Formula & Symmetry & Functional & Remark & Result \\
\hline
SrTiPt$_2$Al & I$\bar{4}$m2 & PET-MAD-S 1.6 (machine-learned potential) & - & shear modulus (Hill average) 36.95 GPa; Young's modulus (Hill average) 98.40 GPa; elastic constant C11 134.6 GPa; elastic constant C12 78.14 GPa; elastic constant C13 79.13 GPa; elastic constant C33 133.8 GPa \\
ordered In$_{0.5}$Ga$_{0.5}$S$_{0.5}$Se$_{0.5}$ & Cm & MACE-MPA-0+D3(BJ) (machine-learned potential) & - & shear modulus (Hill average) 14.51 GPa; Young's modulus (Hill average) 37.05 GPa; Poisson's ratio (Hill average) 0.276 \\
TaCoIrAl & Pmmm & MACE-MPA-0 (machine-learned potential) & doubtful: the cell is unstable against strain in DFT & shear modulus (Hill average) 78.01 GPa; Young's modulus (Hill average) 212.1 GPa; Poisson's ratio (Hill average) 0.359; longitudinal speed of sound in a polycrystal 5.141 km/s; transverse speed of sound in a polycrystal 2.409 km/s; elastic Debye temperature 333.6 K \\
Na2Mg2AsBi & P4mm & PET-OMat-S (machine-learned potential) & - & shear modulus (Hill average) 15.34 GPa; Young's modulus (Hill average) 38.69 GPa; elastic constant C11 59.13 GPa; elastic constant C12 6.56 GPa; elastic constant C13 15.27 GPa; elastic constant C33 50.44 GPa \\
ordered InP$_{0.6}$As$_{0.4}$ & I$\bar{4}$m2 & GFN1-xTB (tight binding) & - & shear modulus (Hill average) 20.09 GPa; Young's modulus (Hill average) 54.36 GPa; elastic constant C11 93.93 GPa; elastic constant C12 38.86 GPa; elastic constant C13 52.09 GPa; elastic constant C33 80.31 GPa \\
ordered Cs$_{0.5}$K$_{0.5}$SbS$_{0.5}$Se$_{1.5}$ & P1 & LDA & - & shear modulus (Hill average) 6.60 GPa; Young's modulus (Hill average) 17.30 GPa; highest zone-centre vibration of the computed cell 312.6 cm⁻¹; Poisson's ratio (Hill average) 0.310; longitudinal speed of sound in a polycrystal 2.372 km/s; transverse speed of sound in a polycrystal 1.243 km/s \\
ordered Mg$_{0.5}$Hg$_{0.5}$S$_{0.75}$Se$_{0.25}$ & R3m & GGA-PBEsol & - & shear modulus (Hill average) 15.73 GPa; Young's modulus (Hill average) 43.10 GPa; elastic constant C11 84.20 GPa; elastic constant C12 46.12 GPa; elastic constant C13 38.56 GPa \\
Y$_4$Rh$_3$Pd & P4/mmm & PET-OMat-S (machine-learned potential) & - & shear modulus (Hill average) 35.79 GPa; Young's modulus (Hill average) 95.98 GPa; elastic constant C11 147.7 GPa; elastic constant C12 77.84 GPa; elastic constant C13 75.72 GPa; elastic constant C33 150.5 GPa \\